Compound  Space group  System  Functional  Remark  Shortest Ru-Si distance (among the unstrained crystal's neighbours, at the highest stress) [Å]  Longest Ru-Si distance (among the unstrained crystal's neighbours, at the highest stress) [Å]  Shortest Ru-Ru distance (among the unstrained crystal's neighbours, at the highest stress) [Å]  Longest Ru-Ru distance (among the unstrained crystal's neighbours, at the highest stress) [Å]  Shortest Si-Si distance (among the unstrained crystal's neighbours, at the highest stress) [Å]  Longest Si-Si distance (among the unstrained crystal's neighbours, at the highest stress) [Å]
RuSi  Pm3̄m  [111] tensile test under a steady hydrostatic tensile preload of 2 GPa, otherwise free to deform, stress and strain zeroed after preloading  r²SCAN  past the first instability in r2SCAN  2.48  3.10  3.05  3.05  3.05  3.05